First-principles data

According to HSE06 on r2SCAN+rVV10 geometries, an unsupported 6-cation-layer Hf0.5Zr0.5O2 (100) slab cleaved from the antipolar Pbca phase (indices in the a, b, c = 10.0, 5.2, 5.1 Å setting, Hf/Zr alternating plane by plane, after adsorption of 4 H2O per side per 27 Å² cell) (remark: the same calculation in r2SCAN+rVV10 missed its lab check; the bare film is only metastable) has an E_ads per H2O on the clean slab (negative if exothermic) of -1.030 eV.

According to LDA on r2SCAN+rVV10 geometries, a Pca2_1 ZrO2 (101) slab in vacuum (8 cation layers) (c as the polar axis, 1 surface oxygen exchanged one-for-one for NH on each side per 37 Å² cell) (remark: not checked against measurements; includes the effect of the field from its faces' net charge; the bare film is only metastable; it may have no barrier to the lower form; only metastable) has a ΔE_rxn of the bare slab with NH3, evolving H2O, per O exchanged for NH (negative if exothermic) of 0.784 eV.